Formula, Space group, Functional, Result
CdSnPAs, No. 24, B3PW91, calculated smallest direct gap 0.952 eV
MgSc2SnN4, No. 121, HSE12s, lowest optical phonon at the zone centre (negative if imaginary) 204.1 cm⁻¹